Task: estimate the HSE06 on r²SCAN geometries result for an O atom (bonded to 1 In, 2 Ga and 1 Zn; 3.60 Å from the defect) at an O vacancy (charge 0; the missing O was bonded to 1 In and 2 Zn; nearest metals Zn at 1.6 Å, In at 1.6 Å, Zn at 1.9 Å, Ga at 3.4 Å and Ga at 3.6 Å) in amorphous In-Ga-Zn oxide (In:Ga:Zn = 1:2:1) (remark: such values missed their lab check; a learned potential made the glass; the sign means little, as η is near 1).
Answer: quadrupole coupling C_Q of ¹⁷O -2.66 MHz

Q: What does LAK on r²SCAN geometries give for an O atom (bonded to 2 Ga; 2.85 Å from the defect) at an O vacancy holding one H (charge +1; as H on metal; the missing O was bonded to 1 In and 2 Ga; nearest metals Ga at 1.7 Å, Ga at 1.8 Å, In at 2.6 Å, Ga at 3.3 Å and In at 3.7 Å) in amorphous In-Ga oxide (In:Ga = 1:5) (remark: such values missed their lab check; a learned potential made the glass)?
A: The quadrupole coupling C_Q of ¹⁷O is -6.17 MHz.

Task: estimate the HSE06 on r²SCAN geometries result for an O atom (bonded to 2 In and 2 Zn at 1.97 to 2.25 Å) (the lower in coupling of 2 such) in amorphous In-Zn oxide (In:Zn = 1:2) (defect-free, quenched sample 4) (remark: such values missed their lab check; a learned potential made the glass).
Answer: quadrupole coupling C_Q of ¹⁷O -3.49 MHz

Q: What does r²SCAN give for an O atom (bonded to 1 In, 1 Ga and 1 Zn; 3.31 Å from the defect) at interstitial H (charge -1; as H on metal; nearest metals Zn at 1.7 Å, In at 2.0 Å, Ga at 3.0 Å, In at 3.3 Å and Zn at 3.4 Å) in amorphous phase of In-Ga-Zn-O with 3:2:1 cation stoichiometry (remark: such values missed their lab check; a learned potential made the glass; usually not the lowest form at this charge; includes a lasting rearrangement of the glass)?
A: The quadrupole coupling C_Q of ¹⁷O is 5.22 MHz and the field-gradient asymmetry η is 0.84.

Q: What does LAK on r²SCAN geometries give for an O atom (bonded to 4 In; 3.20 Å from the defect) at an O vacancy holding two H (charge +2; as one H on metal and a hydroxyl; the missing O was bonded to 4 In; nearest metals In at 2.2 Å, In at 2.2 Å, In at 2.2 Å, In at 2.7 Å and In at 3.8 Å) in In-Ga-O in the amorphous phase (In:Ga at. ratio 3:1) (remark: such values missed their lab check; a learned potential made the glass)?
A: The quadrupole coupling C_Q of ¹⁷O is -2.28 MHz.

Task: estimate the LAK on r²SCAN geometries result for an O atom (bonded to 4 In; 3.20 Å from the defect) at an O vacancy with one H 2.8 Å away (charge -1; as H on metal; the missing O was bonded to 4 In; the metals nearest to the vacant site are In at 1.8 Å, In at 2.1 Å, In at 2.1 Å, In at 2.6 Å and In at 3.7 Å) in a-In2O3 (remark: such values missed their lab check; a learned potential made the glass; it may ionize in a larger cell; metals trap two of the electrons, and in HSE06 such forms are almost never as stable as charge +1).
Answer: quadrupole coupling C_Q of ¹⁷O -1.95 MHz

Q: What does r²SCAN give for an O atom (bonded to 2 In and 1 Ga at 1.82 to 2.09 Å) in In-Ga-O in the amorphous phase (In:Ga at. ratio 1:1) (non-defective cell, melt-quench realization 8) (remark: such values missed their lab check; a learned potential made the glass)?
A: The quadrupole coupling C_Q of ¹⁷O is 4.89 MHz and the field-gradient asymmetry η is 0.75.

Task: estimate the HSE06 on r²SCAN geometries result for an O atom (bonded to 4 Zn; 3.27 Å from the defect) at an O vacancy (charge +2; the missing O was bonded to 2 Ga and 1 Zn; nearest metals Ga at 1.9 Å, Zn at 2.2 Å, Zn at 3.3 Å, Zn at 3.5 Å and Zn at 3.5 Å) in Ga-Zn-O in the amorphous phase (Ga:Zn at. ratio 1:5) (remark: such values missed their lab check; a learned potential made the glass; includes a lasting rearrangement of the glass).
Answer: quadrupole coupling C_Q of ¹⁷O 3.35 MHz

Task: estimate the HSE06 on r²SCAN geometries result for an O atom (bonded to 1 In and 3 Ga at 1.88 to 2.30 Å) in amorphous In-Ga oxide (In:Ga = 1:2) (defect-free, quenched sample 4) (remark: such values missed their lab check; a learned potential made the glass).
Answer: quadrupole coupling C_Q of ¹⁷O 2.89 MHz

Q: What does r²SCAN give for an O atom (bonded to 1 In and 2 Ga; to 2 In and 2 Ga without the defect; 1.68 Å from the defect) at an O vacancy (charge +2; the missing O was bonded to 1 In and 2 Ga; nearest metals Ga at 2.0 Å, In at 2.6 Å, Zn at 2.8 Å, Ga at 2.8 Å and Ga at 3.2 Å) in low-density a-InGaZnO4 (ρ = 5.24 g/cm³) (remark: such values missed their lab check; a learned potential made the glass; includes a lasting rearrangement of the glass)?
A: The quadrupole coupling C_Q of ¹⁷O is 5.48 MHz and the field-gradient asymmetry η is 0.49.

Q: What does LAK on r²SCAN geometries give for an O atom (bonded to 1 Ga and 3 Zn; 2.86 Å from the defect) at an O vacancy holding two H (charge +2; as one H on metal and a hydroxyl; the missing O was bonded to 1 Ga and 3 Zn; nearest metals Ga at 1.7 Å, Zn at 2.1 Å, Zn at 2.3 Å, Zn at 2.9 Å and Ga at 3.4 Å) in Ga-Zn-O in the amorphous phase (Ga:Zn at. ratio 1:2) (remark: such values missed their lab check; a learned potential made the glass)?
A: The quadrupole coupling C_Q of ¹⁷O is 3.20 MHz.

Task: estimate the LAK on r²SCAN geometries result for an O atom (bonded to 1 Ga and 2 Zn; 3.62 Å from the defect) at interstitial H (charge -1; as H on metal; nearest metals In at 1.8 Å, Ga at 2.2 Å, Ga at 2.5 Å, Ga at 2.7 Å and In at 2.8 Å) in amorphous phase of In-Ga-Zn-O with 1:4:1 cation stoichiometry (remark: such values missed their lab check; a learned potential made the glass; usually not the lowest form at this charge; includes a lasting rearrangement of the glass).
Answer: quadrupole coupling C_Q of ¹⁷O 3.68 MHz